Computed values

* BiNb2O6F (space group Imma): HSE06 theoretical minimum direct band gap 3.59 eV, bandgap calculated with spin–orbit coupling (SOC) 3.18 eV
* Y2Si4CN6 (space group P21/c): r2SCAN density 4.23 g/cm3, energy relative to competing phases -35 meV per atom, cohesive energy 6.28 eV atom⁻¹; vs experiment: density 4.23 g/cm³ (X-ray density)